First-principles data

- bare wurtzite ZnO(10-10), ordered monolayer of the phosphonic acid C6H7O3P (R-PO(OH)2 → RPO3H* + H*, R = phenyl, H* on a surface anion): rev-vdW-DF2 (remark: this kind of calculation missed its lab check; at one density or more, protons moved, so the layer isn't quite the equation's product) surface density that minimises the energy per adsorbed molecule (2.39, 2.98 and 3.98 compared) 2.39 molecules/nm²
- (110) face of bare molybdenum, ordered monolayer of the carboxylic acid C12H22O2 (R-COOH → RCOO* + ½ H2, R = undec-10-enyl): BEEF-vdW on rev-vdW-DF2 geometries (remark: this kind of calculation missed its lab check; at one density or more, a carboxylate has bent over, and binds through its carbon too) surface density that minimises the energy per adsorbed molecule (3.58, 4.09 and 4.77 compared) 3.58 molecules/nm²
- unfunctionalized TiN(100), ordered monolayer of the phosphonic acid C12H24F3O3P (R-PO(OH)2 → RPO3H* + ½ H2, R = 12,12,12-trifluorododecyl): BEEF-vdW on rev-vdW-DF2 geometries (remark: this kind of calculation missed its lab check) surface density that minimises the energy per adsorbed molecule (3.2, 3.74 and 4.48 compared) 3.20 molecules/nm²
- (111) face of bare iridium, ordered monolayer of the sulfonic acid C12H26O3S (R-SO3H → RSO3* + ½ H2, R = dodecyl): rev-vdW-DF2 (remark: this kind of calculation missed its lab check) surface density that minimises the energy per adsorbed molecule (3.93, 4.49 and 5.24 compared) 3.93 molecules/nm²